compound  space group  method  d(log moment)/d(log volume)  bulk modulus [GPa]
Ti3Se5  P-1  r2SCAN meta-GGA  7.75  51.5
V2MoAl  P42/mmc  r2SCAN meta-GGA  1.40  192
Hf4FeRh3  P4/mmm  r2SCAN meta-GGA  2.39  172
TaCoNiRu  Pmmm  r2SCAN meta-GGA  1.66  234
Cu₃S₂F₂  P2₁/c, monoclinic  r2SCAN meta-GGA  0.56  41.0
Fe₄Ir₂GaSi  P-4m2, tetragonal  r2SCAN meta-GGA  0.96  205
AgTi2Te4  P-1  r2SCAN+rVV10  0.33  45.6
VCrIr2  P4/mmm  r2SCAN meta-GGA  1.66  265
Sr₂ScRhO₆  Fm-3m, cubic  r2SCAN meta-GGA  0.09  165
Zr₄Co₇Ge₆  Im-3m, cubic  r2SCAN meta-GGA  3.67  164
WFe₄Ni  F-43m, cubic  r2SCAN meta-GGA  2.60  149
Ni3Se8  R-3  r2SCAN meta-GGA  1.09  62.0